Simulation summary

* Pm-3m HoMg(100)/Ia-3d Y3Al5O12(100) junction: r2SCAN+rVV10 (remark: this method failed a lab check: work of separation) work of interfacial separation 2.15 J m-2
* Fm-3m Rh(110)/Cmcm InPO4(112) junction: r2SCAN+rVV10 (remark: this method failed a lab check: work of separation) work of interfacial separation 1.53 J m-2
* P-31m BaSb2O6(10-12) on Fd-3m Si(100): r2SCAN+rVV10 with HSE06 band edges E_v(film) - E_v(substrate) -3.76 eV, E_c(film) - E_c(substrate) -0.01 eV
* ErGa2–AlGaAs2(001) interface: r2SCAN with HSE06 band edges (remark: this method failed its lab check; 4f levels left out) n-type barrier height 0.70 eV, p-type barrier height 1.04 eV